Simulation summary

Q: What does MACE-MPA-0 (machine-learned potential) give for AlSc₃Se₄Te₂ (No. 5)?
A: The transverse speed of sound in a polycrystal is 2.335 km/s and the elastic Debye temperature is 257.0 K.